[rev-vdW-DF2] CC(O)CHCO adsorbed on the Co (0001) facet: net charge of the adsorbed species by Bader analysis = -1.44 e, work-function difference between the surface with and without the adsorbate, one adsorbate per 0.85 nm² = 0.11 eV, harmonic ν_max of the adsorbate = 3073 cm-1
[r2SCAN+rVV10] N2 adsorbed on a freestanding MoS2 monolayer with one S vacancy per 16 top-layer S sites, coverage 0.72 per nm², intact: net charge of the adsorbed species by Bader partitioning = -0.02 e, change in vacuum level on adsorption = -0.01 eV
[rev-vdW-DF2] NH3 on acac-precovered Ir(111) (1.9 acac/nm²), 1.61 nm² cell, acac: acetylacetonate: net charge of the adsorbed species by Bader analysis = 0.23 e, adsorption-induced work function change = -0.28 eV, harmonic ν_max of the adsorbate = 3442 cm-1
[rev-vdW-DF2] Ni(CH2CHCH)Cp adsorbed on Ni-terminated δ-Ni2Si(100) (axes b < a < c): net charge of the adsorbed species by Bader analysis = -0.72 e, work-function difference between the surface with and without the adsorbate, one adsorbate per 1.05 nm² = -0.88 eV, harmonic ν_max of the adsorbate = 3097 cm-1